First-principles data

crystal, space group, case, theory, remark, electron affinity χ [eV], expt.
Pb5S3Se2 (11-20) surface, R-3m, t_film = 4.2 Å, r2SCAN, -, 3.00, -
InS, P63/mmc, "ultrathin sheet, layer count 1", PBE+D3(BJ), -, 4.54, -
AlGaPSb (11-20) surface, R3m, t_film = 6.2 Å, PBE, -, 4.86, -
TiGe2O6, C2, "(001) surface, 11.7 Å film", optB88-vdW, -, 5.16, -
Ta2O5 (010) surface, Cmmm, t_film = 13.1 Å, PBE, -, 4.65, Ta2O5 (phase not stated): electron affinity = 3.3 eV
MoAsF, R3m, "ultrathin sheet, layer count 1", LDA, doubtful, 4.86, -
BiSbTe3, C2/m, "ultrathin sheet, 2-layer-thick film", LDA, -, 4.65, -
SnBa2O4 (001) surface, I4/mmm, t_film = 20.2 Å, WC, -, 1.05, -
HfSSe, P21/m, "ultrathin sheet, layer count 1", HSE06@PBE, -, 4.62, -
Al3Ga2P5 (010) surface, Cm, t_film = 3.9 Å, HSE06@PBE, -, 3.45, -
Cd2SeTe (11-20) surface, P3m1, t_film = 6.7 Å, PBE, -, 3.56, -
Zn3SeTe2, P3m1, "(11-20) surface, 6.4 Å film", PBEsol+D3, -, 3.67, -
zinc-blende SiGe, F-43m, "(110) surface, 11.9 Å film, hydrogen-capped", r2SCAN, -, 3.40, -
SnBiSbTe4, -, "neutral Te vacancy (next to 3 Sb and 3 Sn) in a sheet, 28-atom cell", LAK, -, 3.92, -
HfS3, P21/m, "ultrathin sheet, layer count 1", PBEsol, -, 4.95, -
SiGe5P6, -, sheet, HSE06@PBE, doubtful: the result may have an error that comes from the set-up or the analysis, 3.80, -
ScTaO4, Cmmm, "(100) surface, 13.3 Å film", r2SCAN, -, 5.69, -
SnGe, R-3m, "(0001) surface, 21.5 Å film, hydrogen-capped", PBE, -, 4.61, -
SnSi2, P-3m1, "(11-20) surface, 8.3 Å film, hydrogen-capped", PBE, -, 3.48, -
B1 PbS (001) surface, -, t_film = 11.8 Å, WC, -, 3.18, PbS (Fm-3m): electron affinity = 4.6 eV (300 K)
lithium niobate-type ZnGeO3 (11-20) surface, -, t_film = 7.5 Å, PBEsol, -, 5.68, -
NbS2Cl2, C2/m, "sheet, 1 layer", HSE06@PBE, -, 3.44, -
GeSiO4 (001) surface, P2/c, t_film = 9.3 Å, r2SCAN, -, 4.08, -
AlCu2InO4, P-3m1, "(11-20) surface, 7.8 Å film", HSEsol, -, 3.86, -
SnGe2 (11-20) surface, P3m1, H-capped slab of thickness 8.5 Å, r2SCAN, -, 3.59, -
NaGeN (11-20) surface, P63mc, t_film = 9.3 Å, PBE, -, 2.15, -
CuPt-ordered AlGaAs2 (11-20) surface, -, t_film = 8.0 Å, revPBE+D3(BJ), -, 4.01, -
WSeTe, P63mc, "ultrathin sheet, 2-layer-thick film", LDA, doubtful, 3.60, -
B1 LuN (001) surface, -, t_film = 7.1 Å, PBE, -, 2.86, -
ZnMgO2 (10-10) surface, R-3m, t_film = 3.5 Å, PBE, -, 4.10, -
TaLaO4 (010) surface, P2/c, t_film = 11.3 Å, PBEsol, -, 2.98, -
Mg5SSe3Te (100) surface, Imm2, t_film = 6.4 Å, AM05, -, 3.03, -